Computed values

Ge1 Mn1 O6 Te1 (P3̄1c) / r2SCAN+U / mean Mn Bader volume 10.5 Å3 / mean Ge Bader volume 6.1 Å3 / mean Te Bader volume 8.5 Å3 / mean O Bader volume 12.9 Å3
Cr1 F5 Sn1 (Immm) / r2SCAN+U / mean Cr Bader volume 7.6 Å3 / mean Sn Bader volume 20.2 Å3 / mean F Bader volume 16.2 Å3
C₂₁H₃₀CuF₆Sb (R3) / r2SCAN+rVV10 / mean Cu Bader volume 12.4 Å3 / mean C Bader volume 8.5 Å3 / mean Sb Bader volume 8.2 Å3 / mean H Bader volume 6.4 Å3 / mean F Bader volume 16.4 Å3
Au1 Ga1 Te2 (P1) / r2SCAN+rVV10 / mean Au Bader volume 26.5 Å3 / mean Ga Bader volume 16.2 Å3 / mean Te Bader volume 37.3 Å3
Mg1 S14 Si2 Y6 (P3) / r2SCAN meta-GGA / mean Y Bader volume 14.5 Å3 / mean Mg Bader volume 5.3 Å3 / mean Si Bader volume 5.3 Å3 / mean S Bader volume 26.9 Å3
Y2MnCo2 (Immm) / r2SCAN meta-GGA / mean Y Bader volume 16.3 Å3 / mean Mn Bader volume 19.2 Å3 / mean Co Bader volume 21.1 Å3
CuGaCl4 (Pna21) / r2SCAN meta-GGA / mean Cu Bader volume 14.8 Å3 / mean Ga Bader volume 11.0 Å3 / mean Cl Bader volume 31.4 Å3
Au6 Y1 Zn6 (P6/mmm) / r2SCAN meta-GGA / mean Y Bader volume 14.4 Å3 / mean Au Bader volume 21.8 Å3 / mean Zn Bader volume 11.9 Å3